Calculated properties

bare NiSi(010), in the setting Pnma, whose b is the shortest axis, surface Ni atom (bonded to 4 Si, and to Cl of the adsorbate; 0.1 Å above the adsorbate-free surface's top heavy atom) beside intact adsorbed WCl5, coverage 0.89 per nm² by RPBE ΔSCF on r²SCAN+rVV10 geometries (remark: its lab check passed, but had no case like this; the thin slab distorts; the surface is metastable, as it has a lower form; at best metastable, as a reacted form is lower) -> Ni 2p3/2 BE shift from the substrate signal -0.87 eV